Calculated properties

Calculations on gaseous GeHMe⁻ (doublet, anion of: hydrido(methyl)germanium) with ωB97X-D3(BJ) yield a zero-point energy E_ZP of 1.104 eV, a minimum harmonic frequency ω_min of 192 cm-1 and a highest vibrational frequency in the harmonic approximation of 3089 cm-1. Calculations on a C atom (in C2H6Al; bonded to 3 H and Al; one of 2 alike) of reacted AlMe3 (split into C2H6Al (on O) and CH3 (on Si)) on dried amorphous SiO2 surface with strained, exposed Si and a free OH density of 1.4 nm⁻² (at a coverage of 0.69/nm²) with HSE06 ΔSCF on r2SCAN+rVV10 geometries (remark: its lab check passed, but had no case like this; one small patch, and a learned potential made the glass; the surface is metastable, as it has a lower form; other products may be lower) yield a C 1s core ionization energy (relative to the vacuum level of the surface with no adsorbate, calibrated using one experimental peak) of 288.97 eV. Calculations on thermal ALD of Ir on Ir(111) from Ir(CH2CHCHCH2)Cp, then NH3, then H2 (doses: 10 Pa for 2 s then 100 Pa for 10 s then 100 Pa for 10 s, with 5 s purges) with a mean-field microkinetic model on rev-vdW-DF2 (worse than guessing on published processes) (remark: this model missed its lab check; the model has no sink for the precursor's carbon, so any that stays limits growth; no growth of Ir, with solid C favoured; that may be false, as this functional puts deposition too far uphill) yield a net growth per cycle (GPC) of Ir at 200 °C of 0.00 atoms/nm². With ωB97M-V/C-PCM//B3LYP-D4, we obtain for the Si–C bond-breaking reaction of Si(OH)3-CH2SiH3 (a cluster modeling SiC or SiCO) with OH⁻ in water (1 further explicit water, etchant at 1 mol/L, associative path) (remark: this method missed its lab check; the change with temperature is unreliable; with so few waters the separated reactants lie too high, so the etchant seems too reactive) a log10 of the per-bond transition state theory rate in s⁻¹ at 80 °C in 1 M etchant of 1.2. Calculations on a scandium-on-hafnium substitution in tetragonal HfO2 (μ_i = μ_i(pure element) for every species) with r2SCAN with HSE06 band edges (remark: not checked against measurements) yield a ΔH_f (E_F = E_VBM + E_g/2) of 0.57 eV and an energetically most favorable charge state, Fermi level halfway between VBM and CBM of -1 e. With CCSD(T)//ωB97X-D3(BJ), we obtain for the gas-phase dissociative electron attachment e⁻ + Bi(SH) → Bi⁻ + SH (remark: not checked against measurements) a reaction threshold energy from thermochemistry at 0 K of 1.09 eV. With GGA-PBEsol, we obtain for the band of the symmetric C-H stretch of CH3 bonded to Si (one mode per cell) at the reacting site after the step N-H* + SiMe2(NMe2)2 → N-SiMe(NMe2)2* + CH4 on β-Si3N4(0001) (NH2: 6.0 nm⁻², NH: 6.0 nm⁻²) (slab model with a cell area of 1.5 nm²) (remark: not checked against measurements; the product may have lower forms) an out-of-plane IR intensity per cell of 6.2 km/mol. With LAK on r2SCAN geometries, we obtain for an O atom (bonded to 1 In and 3 Zn; 3.28 Å from the defect) at an O vacancy (charge +2; the missing O was bonded to 1 In, 1 Ga and 2 Zn; nearest metals In at 2.2 Å, Ga at 2.4 Å, Zn at 2.4 Å, Zn at 2.5 Å and In at 3.6 Å) in a-InGaZnO4 (cooling rate 270 K/ps) (remark: such values missed their lab check; a learned potential made the glass; the sign means little, as η is near 1) a nuclear quadrupole coupling constant C_Q of ¹⁷O of 2.69 MHz. With transition-state theory on r2SCAN+rVV10, we obtain for the reaction HfCl4 → HfCl3* + Cl* at a full inhibitor layer of trichloro(propyl)silane (bound by Si(nPr)Cl3 → SiC3H7* + 3 Cl*; 1.3 per nm²) on bare W(110) (1.48 nm² cell, gas at 10 Pa) (remark: not checked against measurements; from a constrained structure, not a true saddle; the inhibitors move aside, over an unknown barrier; with estimated vibrations) a log10 of the backward rate constant (s⁻¹) at 250 °C of 6.4 and a log10 of the probability of reaction per gas-surface collision at 250 °C of 0.0. Calculations on Hf(MeCp)2Me(OMe) adsorbed on Si0.5Ge0.5(100)-(2×1), with one H on each dimer atom (non-dissociative adsorption, θ = 0.41 nm⁻²) with rev-vdW-DF2//r2SCAN+rVV10 (remark: not checked against measurements; one random arrangement of the alloy) yield an adsorption energy E_ads (negative = exothermic) of -0.59 eV. Calculations on copper diffusing by the vacancy mechanism in hexagonal WC (P-6m2, #187) (W-site substitutional–vacancy pair, vacancy also on the W site) with r²SCAN (remark: not checked against measurements; activation energies built on it missed their lab check) yield an in-plane migration barrier, (001) plane of 3.24 eV, an upper-bound activation energy for migration in three dimensions of 4.33 eV and a highest saddle-point energy for solute jumps, relative to the most stable solute–vacancy pair of 1.64 eV. Calculations on I(ads) on NiAl(110), Al/Ni-terminated with rev-vdW-DF2 (remark: this method missed its lab check) yield an E_ads (negative if bound) of -2.74 eV and an energy of formation from HI(g) and H2(g) of -1.61 eV.